{"formula": "WRuAg2", "sg": "Cmcm", "xc": "HSE06", "theoretical energy gap [eV]": 0.00}
{"formula": "Au2Ag5", "sg": "#12", "xc": "r2SCAN", "formation energy per atom [eV atom⁻¹]": -0.06}
{"formula": "Hf2TaW2N5", "sg": "#156", "xc": "HSE06", "theoretical energy gap [eV]": 0.00}
{"formula": "Sr2Li2CoO2S2", "sg": "#139", "xc": "OFR2", "magnetic moment [μB/atom]": 0.16}
{"formula": "CrIr2Zn", "sg": "#65", "xc": "MACE-MPA-0 (machine-learned potential)", "volume per atom [Å3/atom]": 13.7}
{"formula": "ordered GaTe0.75Se0.25", "sg": "#156", "case": "3 GPa", "xc": "HSE06+D3(BJ)", "theoretical minimum direct band gap [eV]": 1.027}
{"formula": "IrPt3Rh4", "sg": "#166", "xc": "mBEEF", "volume per atom [Å3/atom]": 13.9}
{"formula": "anatase titanium dioxide", "sg": "#141", "xc": "DD-PBE0", "theoretical energy gap [eV]": 3.58, "observed": "band gap = 3.2 eV (anatase, bulk value)"}
{"formula": "CdI2-type vanadium diiodide", "case": "ε = +3% along [1-100], all other strain components zero", "xc": "LDA", "remark": "without LO-TO splitting", "top zone-centre optical mode [cm-1]": 204}
{"formula": "TiTa2Nb3", "sg": "#123", "case": "-1.5% strain applied along the [110] axis", "xc": "HSE06", "DOS within ~0.2 eV of EF [states/eV per atom]": 1.388, "E_strain [meV atom⁻¹]": 1.316, "uniaxial stress σ (positive in tension) [GPa]": -1.671}
{"formula": "Ti6PdPb", "sg": "#200", "xc": "PBEsol", "formation energy per atom [eV atom⁻¹]": -0.24}
{"formula": "NbCoNiAl", "sg": "#216", "case": "+2% strain applied along the [111] axis", "xc": "r2SCAN", "a [angstrom]": 5.983, "D_calc [g cm⁻³]": 7.368, "average nearest-neighbor distance [angstrom]": 2.574, "d_min(Ni–first shell) [angstrom]": 2.570, "largest Ni–ligand distance in the first coordination shell [angstrom]": 2.652, "average strain perpendicular to the loading direction [%]": -0.477}